First-principles data

Crystal; Symmetry; Functional; Magnetic anisotropy constant K [MJ/m³]; E_MCA [meV per magnetic atom]; μ₀H_a [T]; Magnetic hardness parameter; Theoretical (BH)_max [kJ/m³]
B1 Co2 Fe1; Pnma, orthorhombic; r²SCAN+SOC; 0.95; 0.075; 1.4; 0.64; 581